## interstitial fluorine at the Σ3 (112)[1-10] symmetric tilt GB in NiAl (CsCl structure type), one solute atom per 0.80 nm²
r2SCAN meta-GGA results
remark: not checked against measurements
interstitial segregation energy from bulk NiAl at the lowest-energy segregation site (negative if exothermic): -0.85 eV